First-principles data

| compound | symmetry | functional | convex hull distance ΔE_hull [meV atom⁻¹] | cohesion energy [eV/atom] | crystal density [g/cm^3] | measured |
|---|---|---|---|---|---|---|
| C6H8BaN6O8 | P-1 | r²SCAN+rVV10 | 9 | 5.07 | 2.58 | - |
| La₂O₄SeSi | Pbcm, #57 | r²SCAN | 0.0 | 6.64 | 5.74 | density 5.813 g/cm³ (orthorhombic, single crystal, 111 K, calculated from X-ray cell) |